- hydroxylated α-cristobalite SiO2(101) (single silanols, 4.9 OH/nm²), band of the bend of OH bonded to Si (the lower in wavenumber of 2 such; one mode per cell) at the reacting site after the step O-H* + SiMe3(NEt2) → O-SiMe2(NEt2)* + CH4, 1.6 nm² cell: rev-vdW-DF2 (remark: not checked against measurements; the product may have lower forms) surface-normal component of the infrared intensity per cell 1.2 km/mol